First-principles data

| crystal | space group | system | method | E_surf [J/m^2] |
|---|---|---|---|---|
| Zr₂TiTe₆ | C2/m, No. 12 | (20-1)-oriented surface, top layer 3 Te, then Zr₂Ti | r2SCAN+rVV10 | 0.18 |
| Nb3Al2N | P4132 | (110) surface, ending in 2 Nb over 2 Al | r²SCAN | 2.31 |
| UPb | I4₁/amd, No. 141 | (101)-oriented surface, top layer U, then Pb | r²SCAN | 1.22 |
| La3Te4 | I-43d | (100) surface, ending in half a plane of La over 2 Te | r2SCAN+rVV10 | 0.75 |
| CoP2 | P21/c | (010) surface, ending in P over Co | r²SCAN | 1.79 |
| YbSn | P4/mmm, No. 123 | (001)-oriented surface, top layer a half-occupied layer of Yb, then Sn | r²SCAN | 1.11 |
| LaScF6 | Fm-3m | (110) surface, ending in 2 F over LaScF2 | r²SCAN | 1.06 |
| Y₂Co₃Al₉ | Cmcm, No. 63 | (110)-oriented surface, top layer Al, then YCo₂Al₅ | r²SCAN | 1.68 |